Q: What does r2SCAN meta-GGA give for Ag2Co2La7 (Imm2)?
A: The plasma frequency ωp is 1.96 eV, the √⟨v_F²⟩ is 2.09 ×10⁵ m/s, the electrical resistivity times electron MFP is 28.9 ×10⁻¹⁶ Ω m², the min. plasma freq. is 1.44 eV, the maximum plasma energy ħω_p is 2.58 eV and the electrical resistivity times electron mean free path (ρ·λ) for transport along the best axis is 18.3 ×10⁻¹⁶ Ω m².